Simulation summary

1. amorphous oxide with a metal composition of In:Ga:Zn = 5:1:6, Zn atom (bonded to 4 O; to 5 O without the defect; 3.80 Å from the defect) at an O vacancy holding one H (charge +1; as H on metal; the missing O was bonded to 1 In, 1 Ga and 1 Zn; nearest metals Zn at 1.8 Å, Ga at 2.0 Å, In at 2.7 Å, Zn at 3.3 Å and Zn at 3.4 Å): LAK on r2SCAN geometries (remark: such values missed their lab check; a learned potential made the glass) QCC C_Q for Zn-67 18.0 MHz
2. tetragonal PbTiO3(001) thin film (space group P4mm) with platinum (001) top and bottom electrodes shorted together, 17 cation planes thick, ending in PbO, fcc Pt strained to fit the film, abrupt single-domain model, with Ca in place of all the outermost cations at its top interface, polarized away from the top interface, planes counted from the interface that the polarization points away from: r2SCAN+rVV10 (remark: not checked against measurements) cation–anion polar displacement along the film normal in cation plane 7 0.41 Å, cation–anion polar displacement along the film normal in cation plane 8 0.31 Å, cation–anion polar displacement along the film normal in cation plane 9 0.41 Å, cation–anion polar displacement along the film normal in cation plane 10 0.31 Å, cation–anion polar displacement along the film normal in cation plane 11 0.41 Å, cation–anion polar displacement along the film normal in cation plane 12 0.31 Å